First-principles data

BaAu2P4 [Fddd, orthorhombic], 600 K / r²SCAN / lattice contribution to the thermal conductivity parallel to a: 2.0 W/mK / κ_lat (b axis): 2.2 W/mK / lattice part of the thermal conductivity along c: 0.35 W/mK
KFeH4P4O14 [P-1] / r²SCAN+U+rVV10 / V/N: 11.2 Å3/atom
LuCu6O8 [Fm-3m] / r²SCAN / theoretical VBM–CBM gap: 0.00 eV
Mg3CoO4 [Cmmm, orthorhombic], 300 K / r²SCAN+U / frequency at 50% cumulative lattice thermal conductivity for 100 nm grains: 213 1/cm / frequency at 90% cumulative lattice thermal conductivity for 100 nm grains: 401 1/cm
Al2Ge2O7 [C2/c, monoclinic] / r²SCAN / one-dimensional rms displacement of Al atoms at 298 K: 0.065 Å / one-dimensional rms displacement of Ge atoms at 298 K: 0.064 Å / one-dimensional rms displacement of O atoms at 298 K: 0.087 Å
wurtzite-stannite Ag2HgSnSe4 / r²SCAN+rVV10 / axial strain ε_a (%) at a volume strain of 1%: 0.42 / percent change in lattice parameter b per 1% change in volume: 0.35 / per cent change in c-axis length for a unit-cell volume change of 1 per cent: 0.23
SbAsTeSe2 [R3m, rhombohedral], p-type transport / HSE06 + SOC / Seebeck coefficient α for a doping density of 1e+18/cm³ at 600 K: 350 μV/K / Seebeck coefficient α for a doping density of 1e+19/cm³ at 600 K: 375 μV/K / Seebeck coefficient α for a doping density of 1e+20/cm³ at 600 K: 220 μV/K / Seebeck coefficient α for a doping density of 1e+21/cm³ at 600 K: 75 μV/K
MgCd3Te4 [Amm2, orthorhombic] / r²SCAN and r²SCAN+rVV10 / low-frequency dielectric constant: 9.5
Mg2CdZn2S5 [I-4m2, tetragonal], mobile electrons / HSE06 + SOC / Seebeck coefficient α for a doping density of 1e+18/cm³ at 300 K: -306 μV/K / Seebeck coefficient α for a doping density of 1e+19/cm³ at 300 K: -130 μV/K / Seebeck coefficient α for a doping density of 1e+20/cm³ at 300 K: -34 μV/K
defect chalcopyrite cadmium gallium telluride [I-4, tetragonal], mobile electrons / r²SCAN + SOC / peak relaxation-time-normalized power factor at 300 K with S at least 100 μV K⁻¹ in absolute value: 11 ×10¹⁰ W/(m K² s)
Er3GaS6 [Cmc2_1, orthorhombic] / r²SCAN / elastic tensor component C11: 151 GPa / elastic tensor component C12: 38.5 GPa / elastic tensor component C13: 45.1 GPa / elastic tensor component C22: 123 GPa / elastic tensor component C23: 36.1 GPa / elastic tensor component C33: 150 GPa
barium cadmium pyrophosphate (BaCdP2O7) [P-1, triclinic], mobile electrons / HSE06 + SOC / Seebeck coefficient α for a doping density of 1e+18/cm³ at 300 K: -419 μV/K / Seebeck coefficient α for a doping density of 1e+19/cm³ at 300 K: -227 μV/K / Seebeck coefficient α for a doping density of 1e+20/cm³ at 300 K: -77 μV/K
Mg2B2O5 [P-1], at 300 K / r²SCAN / grain-interior phonon thermal conductivity parallel to a at 100 nm grain size: 9.3 W/mK / intragrain lattice thermal conductivity along b for a grain size of 100 nm: 7.2 W/mK / lattice contribution to the thermal conductivity along c within one grain of size 100 nm: 6.3 W/mK
Li2BaMg(PO4)2 [P-3, trigonal] / r²SCAN / u_rms of Li along c at 298 K: 0.154 Å / r.m.s. amplitude of thermal vibration of Li transverse to the c-axis at T = 298 K: 0.096 Å / u_rms of Ba along c at 298 K: 0.067 Å / r.m.s. amplitude of thermal vibration of Ba transverse to the c-axis at T = 298 K: 0.081 Å / u_rms of Mg along c at 298 K: 0.071 Å / r.m.s. amplitude of thermal vibration of Mg transverse to the c-axis at T = 298 K: 0.078 Å
SrSiP2 [I-42d] / r²SCAN / maximum thickness-shear-mode (TSM) coupling coefficient k²: 21.2 % / maximum effective transverse piezoelectric coefficient e_31,f: 1.94 C/m2 / max. energy harvesting FoM: 22.5 GPa
NbSe3 [P21/m] / r²SCAN+rVV10 / theoretical VBM–CBM gap: 0.00 eV [observed: band gap = 0 eV (a metal, no gap)]
Nb2AlC MAX phase [P6_3/mmc, hexagonal] / r²SCAN / Tc with μ* = 0.10: 0.45 K / Tc with μ* = 0.16: 0.00 K
CaFeSi2O6 [C2/c] / r²SCAN+U and HSE06 / low-frequency dielectric constant: 9.1 [observed: static permittivity = 8.99 (hedenbergite, diopside type)]
Y3MnAlS7 [P6_3, hexagonal] / r²SCAN and HSE06 (remark: signs depend on the cell's orientation) / piezoelectric charge constant (d14): 1.0 pC/N / piezoelectric charge constant (d15): -0.1 pC/N / piezoelectric charge constant (d31): 2.9 pC/N / piezoelectric charge constant (d33): -13.5 pC/N
CuMg2AlSe4 [I-42m, tetragonal], mobile electrons / HSE06 + SOC / highest power factor normalised by the relaxation time at 300 K: 1.7 ×10¹⁰ W/(m K² s) / highest power factor normalised by the relaxation time at 600 K: 4.8 ×10¹⁰ W/(m K² s) / highest power factor normalised by the relaxation time at 900 K: 9.6 ×10¹⁰ W/(m K² s)
erbium(III) sulfide (Er2S3) [Pnma, orthorhombic], 300 K / r²SCAN / cubic force at classical thermal amplitudes (% of harmonic): 15 / percentage of the inverse lifetime of heat-carrying phonons due to four-phonon collisions: 5 / wave-like tunneling share of κ_L in percent: 6
BaCaZnAs2 [Cmc2_1, orthorhombic] / r²SCAN+rVV10 / one-dimensional rms displacement of Ba atoms at 0 K: 0.041 Å / one-dimensional rms displacement of Ca atoms at 0 K: 0.051 Å / one-dimensional rms displacement of Zn atoms at 0 K: 0.048 Å / one-dimensional rms displacement of As atoms at 0 K: 0.043 Å
Ca3GaN3 [P63/m] / r²SCAN / specific heat at constant volume at 298 K: 0.616 J g⁻¹ K⁻¹
BaLa2In2O7 [P4_2/mnm, tetragonal], 300 K / r²SCAN / frequency below which phonons contribute 50% of κ_L: 45 1/cm / frequency below which phonons contribute 90% of κ_L: 205 1/cm